First-principles data

According to DFT (r2SCAN), CrCo4Ga2Si in P4/mmm has a G of 99 GPa and a tensile modulus of 256 GPa. At the DFT (r2SCAN) level, OsSbP in P21/c shows a G of 121 GPa and a tensile modulus of 292 GPa. At the DFT (r2SCAN) level, Mg1 Mn3 Rh4 Te4 in P4̄m2, No. 115 shows a G of 31 GPa and a tensile modulus of 84 GPa. At the DFT (r2SCAN) level, F6 Na1 Nb1 in R3̄, No. 148 shows a G of 6 GPa and a tensile modulus of 11 GPa. At the r²SCAN+rVV10 level, Ba3UN4 in Fmm2 shows a G of 24 GPa and a tensile modulus of 65 GPa. According to DFT (r2SCAN), In5 Ni8 Ti3 in Pm3̄m, No. 221 has a G of 56.4 GPa and a tensile modulus of 151 GPa. According to DFT (r2SCAN), B5 Re1 Sc1 W3 in Cmcm, No. 63 has a G of 224 GPa and a tensile modulus of 543 GPa. According to DFT (r2SCAN), As2 Cu1 Mn2 Ni1 in P4̄m2, No. 115 has a G of 41.8 GPa and a tensile modulus of 112 GPa. At the DFT (r2SCAN) level, La1 Ni4 P4 Sr1 in P4/mmm, No. 123 (no spin) shows a G of 46 GPa and a tensile modulus of 118 GPa. At the r²SCAN+rVV10 level, Ca1 Cd1 Na2 Sb2 in Pmc2₁, No. 26 shows a G of 19 GPa and a tensile modulus of 47 GPa. At the r²SCAN+rVV10 level, K2ZnBr4 in P21/m shows a G of 5 GPa and a tensile modulus of 13 GPa. At the r²SCAN+rVV10 level, Ba3 H2 O8 Sn2 in P1, No. 1 shows a G of 43 GPa and a tensile modulus of 112 GPa. According to DFT (r2SCAN), Bi1 Gd1 Rh1 in Pnma, No. 62 has a G of 29 GPa and a tensile modulus of 81 GPa. At the r²SCAN+rVV10 level, O5 V2 in P2₁/m, No. 11 shows a G of 24 GPa and a tensile modulus of 60 GPa. At the DFT (r2SCAN) level, Cr3Si-type V₃Ni (no spin) shows a G of 103 GPa and a tensile modulus of 268 GPa. At the DFT (r2SCAN) level, Cu1 K1 O2 in Cmcm, No. 63 (no spin) shows a G of 19 GPa and a tensile modulus of 50 GPa. According to r²SCAN+rVV10, O7 V3 in P2₁/m, No. 11 has a G of 36 GPa and a tensile modulus of 88 GPa. According to DFT (r2SCAN), LuAsO4 in I41/amd has a G of 68 GPa and a tensile modulus of 177 GPa. According to r²SCAN+rVV10, full-Heusler Ru₂TiSi has a G of 153 GPa and a tensile modulus of 387 GPa.